Formula & System & Theory & Remark & ¹⁷O quadrupole coupling constant (C_Q) [MHz] \\
\hline
low-density amorphous InGaZnO$_{4}$ (5.24 g/cm³) & O atom (bonded to 2 In and 1 Ga at 1.85 to 2.06 Å), melt-quench model no. 2, without defects & HSE06 on r2SCAN geometries & such values missed their lab check; a learned potential made the glass & 5.38 \\